{"formula": "hexagonal La5Sb3Br", "sg": "P6_3/mcm", "case": "neutral missing Sb atom, 36-atom host supercell", "xc": "optB88-vdW", "N(E) within ~0.4 eV of E_F [states/eV per atom]": 0.798}